{"formula": "intermetallic LaCu3Pt2", "sg": "P6/mmm, no. 191", "xc": "PBE", "N(E) within ~0.2 eV of EF [states/eV per atom]": 0.282}
{"formula": "TaVS5 (tantalum vanadium sulfide)", "sg": "Pmm2, no. 25", "case": "strained +1.5% in shear between [100] and [010]", "xc": "PBE+D3(BJ)", "N(E) within ~0.2 eV of EF [states/eV per atom]": 0.269, "E(ε) − E(0) [meV per atom]": 0.325, "shear stress [GPa]": 0.292}